Computed values

- SiI2CH3 adsorbed on Si-terminated C49-TiSi2(021) (axes a < c < b): optB88-vdW//rev-vdW-DF2 (remark: the same calculation in rev-vdW-DF2 missed its lab check) formation energy relative to CH4(g), SiH4(g), HI(g) and H2(g) -2.39 eV
- CH3CHC on Ir(111): optB88-vdW//rev-vdW-DF2 (remark: the same calculation in rev-vdW-DF2 missed its lab check) formation energy relative to CH4(g) and H2(g) 1.82 eV
- F on O's site in amorphous InGaZnO4 of low density (5.53 g/cm³), mean over sites, Fermi level at the conduction band minimum, against ½F2 and ½O2: DFT-r2SCAN (remark: a learned potential made the glass; not checked against measurements) E_form, charge state +1 -1.08 eV
- tetragonal Ta4N3 (I4/mmm), neutral Ta vacancy (V_Ta), alloy with ordered site occupancies: PBEsol on r²SCAN geometries (remark: not checked against measurements) formation energy relative to bulk Ta 1.24 eV
- AlFI3 adsorbed on Al-terminated Al3Ti(110): r²SCAN+rVV10//rev-vdW-DF2 (remark: the same calculation in rev-vdW-DF2 missed its lab check) reaction energy to form it from solid aluminum and gaseous HF, HI and H2 -6.42 eV
- a-In-Ga-O (In:Ga = 1:5) containing an O_i defect, at a site where it rests at charge 0 as a peroxide ion, with O bonded to Ga at 1.95 Å, Ga at 1.98 Å, and O bonded to Ga at 1.92 Å, In at 2.58 Å, Fermi level at the conduction band minimum, against ½O2: DFT-HSE06 (remark: a learned potential made the glass; not checked against measurements, and a related check on crystals missed; a single hole may be bound too weakly; one site in one model) E_form, charge state -1 -0.16 eV
- one added water molecule (whole or as two hydroxyls) in amorphous In-Ga-Zn oxide (In:Ga:Zn = 1:1:2), at a site beside a void where it rests at charge 0 as two hydroxyls, with O bonded to Zn at 1.94 Å, Zn at 2.00 Å, In at 2.35 Å, and O bonded to Zn at 2.05 Å, In at 2.21 Å, Fermi level at the conduction band minimum, against water vapour: HISS (remark: a learned potential made the glass; not checked against measurements, and a related check on crystals missed; without dispersion; one site in one model; includes a lasting rearrangement of the glass) E_form, charge state 0 -1.62 eV
- near-interface O vacancy in Al2O3/Al0.25Ga0.75N(0001), interface 2 between Al0.25Ga0.75N (N face, (000-1)) and amorphous Al2O3, 3.2 Å into the Al2O3, 3 Al nearest neighbours, EF at VBM (Al0.25Ga0.75N), with respect to O2 molecules: DFT-HSE06 (remark: one site in one model; not checked against measurements) E_form(q = +1) 3.02 eV, E_form(q = 0) 6.44 eV
- AlHCl on Ni(111): optB88-vdW//rev-vdW-DF2 (remark: the same calculation in rev-vdW-DF2 missed its lab check; some starts fell apart, so it may be short-lived) energy of formation from Al(s) and HCl(g) -2.39 eV
- substitutional N on the O site in amorphous In-Ga-O (In:Ga = 1:1), site: O, original coordination: 2 Ga (1.88, 1.90 Å) + 1 In (2.18 Å), Fermi level: CBM, reference states: ½N2 and ½O2: HISS (remark: a learned potential made the glass; not checked against measurements, and a related check on crystals missed; a single hole may be bound too weakly; one site in one model; may include the glass's own relaxation) E_form, charge state 0 4.66 eV
- surface-bound Mo(NH3)Cl3 on (001)-oriented, Mo/N-terminated beta-phase Mo2N: RPBE//rev-vdW-DF2 (remark: the same calculation in rev-vdW-DF2 missed its lab check; some starts fell apart, so it may be short-lived) reaction energy to form it from solid molybdenum and gaseous HCl, NH3 and H2 -3.78 eV
- CCHC(O)CHC adsorbed on Rh(211): rev-vdW-DF2 (remark: this method missed its lab check) formation energy referenced to gas-phase CH4, H2O and H2 5.28 eV
- CH2CH on Mo(111): rev-vdW-DF2 (remark: this method missed its lab check) formation energy relative to CH4(g) and H2(g) 1.28 eV
- self-trapped holes (a peroxide at charge +2) in amorphous Ga-Zn oxide (Ga:Zn = 2:1), on atoms within a few Å of an O site at the top of the valence band, originally bonded to Ga at 1.82 Å, Zn at 1.90 Å, Zn at 1.94 Å, Fermi level at the conduction band minimum, against the perfect film: HSE06 (relaxed in HSE06) (remark: a learned potential made the glass; not checked against measurements, and a related check on crystals missed; one site in one model) E_form, charge state +2 4.56 eV
- SiCl2I/RhSi(011) (MnP-type, Si-terminated, axes b < a < c): RPBE//rev-vdW-DF2 (remark: the same calculation in rev-vdW-DF2 missed its lab check) formation energy relative to HCl(g), SiH4(g), HI(g) and H2(g) -2.42 eV
- NH on Ru(0001) in the presence of 9.8 nm⁻² of preadsorbed NH, 1.02 nm² surface supercell: optB88-vdW//rev-vdW-DF2 (remark: the same calculation in rev-vdW-DF2 missed its lab check on clean surfaces) formation energy relative to NH3(g) and H2(g) 0.33 eV, change in adsorption energy relative to the clean surface (positive = weaker binding) 1.13 eV